| compound | system | theory | remark | result |
|---|---|---|---|---|
| gaseous ZrCl3(NHtBu) | name: (tert-butylamido)trichlorozirconium | binary-encounter-Bethe (BEB) theory on G0W0 levels//ωB97X-D3(BJ) | not checked against measurements | electron-impact ionization rate coefficient (Maxwellian electrons, kT = 2 eV) 5.1e-16 m³/s; electron-impact ionization rate coefficient (Maxwellian electrons, kT = 3 eV) 4.9e-15 m³/s; electron-impact ionization rate coefficient (Maxwellian electrons, kT = 5 eV) 3.6e-14 m³/s; electron-impact ionization rate coefficient (Maxwellian electrons, kT = 10 eV) 1.9e-13 m³/s |
| gaseous SeO2Cl2 | name: dichlorodioxoselenium | binary-encounter-Bethe (BEB) theory on Hartree-Fock orbitals with an ωB97M-V threshold | not checked against measurements | electron-impact ionization rate coefficient (Maxwellian electrons, kT = 2 eV) 6.8e-17 m³/s; electron-impact ionization rate coefficient (Maxwellian electrons, kT = 3 eV) 9e-16 m³/s; electron-impact ionization rate coefficient (Maxwellian electrons, kT = 5 eV) 8.4e-15 m³/s; electron-impact ionization rate coefficient (Maxwellian electrons, kT = 10 eV) 5.7e-14 m³/s |
| gaseous RuF3(NH2) | name: amidotrifluororuthenium | binary-encounter-Bethe (BEB) theory on G0W0 levels//ωB97X-D3(BJ) | not checked against measurements; a ground state's spin is unsure | electron-impact ionization rate coefficient (Maxwellian electrons, kT = 2 eV) 9.7e-17 m³/s; electron-impact ionization rate coefficient (Maxwellian electrons, kT = 3 eV) 1.1e-15 m³/s; electron-impact ionization rate coefficient (Maxwellian electrons, kT = 5 eV) 9.3e-15 m³/s; electron-impact ionization rate coefficient (Maxwellian electrons, kT = 10 eV) 6e-14 m³/s |
| gaseous SiEt(NMe2)2 | name: bis(dimethylamido)(ethyl)silicon | binary-encounter-Bethe (BEB) theory on G0W0 levels//ωB97X-D3(BJ) | not checked against measurements | electron-impact ionization rate coefficient (Maxwellian electrons, kT = 2 eV) 1.3e-15 m³/s; electron-impact ionization rate coefficient (Maxwellian electrons, kT = 3 eV) 7.7e-15 m³/s; electron-impact ionization rate coefficient (Maxwellian electrons, kT = 5 eV) 4.2e-14 m³/s; electron-impact ionization rate coefficient (Maxwellian electrons, kT = 10 eV) 2e-13 m³/s |
| gaseous WF2(NH2) | name: amidodifluorotungsten | binary-encounter-Bethe (BEB) theory on G0W0 levels//ωB97X-D3(BJ) | not checked against measurements; a ground state's spin is unsure | electron-impact ionization rate coefficient (Maxwellian electrons, kT = 2 eV) 8e-16 m³/s; electron-impact ionization rate coefficient (Maxwellian electrons, kT = 3 eV) 4.2e-15 m³/s; electron-impact ionization rate coefficient (Maxwellian electrons, kT = 5 eV) 1.9e-14 m³/s; electron-impact ionization rate coefficient (Maxwellian electrons, kT = 10 eV) 8.2e-14 m³/s |
| gaseous chd | name: 1,3-cyclohexadiene | binary-encounter-Bethe (BEB) theory on G0W0 levels//ωB97X-D3(BJ) | not checked against measurements | electron-impact ionization rate coefficient (Maxwellian electrons, kT = 2 eV) 5.1e-16 m³/s; electron-impact ionization rate coefficient (Maxwellian electrons, kT = 3 eV) 3.6e-15 m³/s; electron-impact ionization rate coefficient (Maxwellian electrons, kT = 5 eV) 2.2e-14 m³/s; electron-impact ionization rate coefficient (Maxwellian electrons, kT = 10 eV) 1.1e-13 m³/s |
| gaseous GeCl3(NH2) | name: aminotrichlorogermane | binary-encounter-Bethe (BEB) theory on G0W0 levels//ωB97X-D3(BJ) | not checked against measurements | electron-impact ionization rate coefficient (Maxwellian electrons, kT = 2 eV) 2.5e-16 m³/s; electron-impact ionization rate coefficient (Maxwellian electrons, kT = 3 eV) 2.5e-15 m³/s; electron-impact ionization rate coefficient (Maxwellian electrons, kT = 5 eV) 1.9e-14 m³/s; electron-impact ionization rate coefficient (Maxwellian electrons, kT = 10 eV) 1.1e-13 m³/s |
| gaseous InH3(PH3) | name: trihydrido(phosphine)indium | binary-encounter-Bethe (BEB) theory on G0W0 levels//ωB97X-D3(BJ) | not checked against measurements | electron-impact ionization rate coefficient (Maxwellian electrons, kT = 2 eV) 4e-16 m³/s; electron-impact ionization rate coefficient (Maxwellian electrons, kT = 3 eV) 3e-15 m³/s; electron-impact ionization rate coefficient (Maxwellian electrons, kT = 5 eV) 1.8e-14 m³/s; electron-impact ionization rate coefficient (Maxwellian electrons, kT = 10 eV) 8.5e-14 m³/s |
| gaseous FeCl(CO)2 | name: dicarbonylchloroiron | binary-encounter-Bethe (BEB) theory on G0W0 levels//ωB97X-D3(BJ) | not checked against measurements; a ground state's spin is unsure | electron-impact ionization rate coefficient (Maxwellian electrons, kT = 2 eV) 4.2e-16 m³/s; electron-impact ionization rate coefficient (Maxwellian electrons, kT = 3 eV) 2.9e-15 m³/s; electron-impact ionization rate coefficient (Maxwellian electrons, kT = 5 eV) 1.7e-14 m³/s; electron-impact ionization rate coefficient (Maxwellian electrons, kT = 10 eV) 8.6e-14 m³/s |
| gaseous PhCN | name: benzonitrile | binary-encounter-Bethe (BEB) theory on G0W0 levels//ωB97X-D3(BJ) | not checked against measurements | electron-impact ionization rate coefficient (Maxwellian electrons, kT = 2 eV) 3.4e-16 m³/s; electron-impact ionization rate coefficient (Maxwellian electrons, kT = 3 eV) 2.9e-15 m³/s; electron-impact ionization rate coefficient (Maxwellian electrons, kT = 5 eV) 2e-14 m³/s; electron-impact ionization rate coefficient (Maxwellian electrons, kT = 10 eV) 1.1e-13 m³/s |
| gaseous VMe3 | name: trimethylvanadium | binary-encounter-Bethe (BEB) theory on Hartree-Fock orbitals with an ωB97M-V threshold | not checked against measurements | electron-impact ionization rate coefficient (Maxwellian electrons, kT = 2 eV) 4.7e-16 m³/s |
| gaseous Ir(CO)(PH3) | name: carbonyl(phosphine)iridium | binary-encounter-Bethe (BEB) theory on G0W0 levels//ωB97X-D3(BJ) | not checked against measurements | electron-impact ionization rate coefficient (Maxwellian electrons, kT = 2 eV) 1.3e-15 m³/s; electron-impact ionization rate coefficient (Maxwellian electrons, kT = 3 eV) 7.3e-15 m³/s; electron-impact ionization rate coefficient (Maxwellian electrons, kT = 5 eV) 3.4e-14 m³/s; electron-impact ionization rate coefficient (Maxwellian electrons, kT = 10 eV) 1.4e-13 m³/s |